First-principles data

CoNiCu (Imm2) / GGA-PBEsol / heat of formation: 0.09 eV/atom
CoNi2Si6 (P-3m1), (10-10) surface, 6.6 Å film / GGA-PBE / work function φ: 4.80 eV
GeSi5N8 (I-4) / GGA-PBEsol / lattice parameter a: 6.501 Å / unit cell dimension c: 6.549 Å
Al2GaNP2(11-20) surface (No. 156), t_film = 7.3 Å / MS2 / E_vac − E_CBM: 4.10 eV
WMoSe3Te (No. 10), two-dimensional crystal, 2-layer stack / HSE06@PBE / E_vac − E_VBM: 5.32 eV
CdMnS2(100) surface (No. 31), t_film = 8.2 Å / GGA-PBEsol / E_vac − E_CBM: 4.22 eV
2H-WS2 (P63/mmc), sheet, 1 layer / PBE0@PBE / computed bandgap: 3.06 eV [measured: WS2 (P63/mmc): optical gap 2.1 eV (monolayer)]
In3GaSe3S (No. 156), Ga_S^{0} center, pure-element reservoirs, 32-atom supercell / LDA (remark: doubtful: it includes the strain energy of another functional's geometry) / E_f: 2.29 eV
ScInAl2O6 (No. 146) / GGA-PBEsol / electron effective mass m*: 0.41 m₀
WMo3 (R-3m), (0001) surface, 3.6 Å film / GGA-PBEsol / surface formation energy: 3.46 J/m2
InAlO3 (P63/mmc) / GGA-PBEsol / lattice parameter a: 3.252 Å / unit cell dimension c: 11.88 Å
Mg4InSb (R-3m) / LDA / near-Fermi-level density of states (DOS, window half-width ≈ 0.4 eV): 0.192 states/eV per atom
wurtzite magnesium telluride(10-10) surface (No. 186), t_film = 15.8 Å / PET-OMat-S (machine-learned potential) / surface formation energy: 0.28 J/m2
Zn4Te3S (P-43m), neutral Zn vacancy, 32-atom cell, from the pure elements / GGA-PBEsol / E_f: 2.21 eV
beta-Ti3Au / WC / near-Fermi-level density of states (DOS, window half-width ≈ 0.4 eV): 1.136 states/eV per atom
B2 MgY (Pm-3m), (110) surface, 10.8 Å film / GGA-PBE / work function φ: 3.57 eV